Calculations on the (100) surface of Ga2Te5 (space group I4/m) (3.9 Å film) with r²SCAN+D3(BJ) (remark: doubtful: it includes the strain energy of another functional's geometry) yield a specific surface energy of 0.45 J/m2. Calculations on ordered W₀.₅Mo₀.₅Se₀.₂₅Te₁.₇₅ (space group #6) with rev-vdW-DF2 (remark: doubtful) yield a CBM effective mass of 0.48 m_e. With r²SCAN+rVV10, we obtain for the (11-20) facet of MgZn₂Te₃ (space group #156) (8.9 Å film) a computed direct gap Eg,dir of 2.530 eV. With GGA-PBEsol, we obtain for Sb substituting for Mg (site 2 of 2) in Mg3ZnSe4 (space group Cmmm) (1 in 12) a computed largest Eg near the Fermi energy of 0.329 eV and a computed energy of the lowest unoccupied state relative to the highest occupied state of 0.000 eV.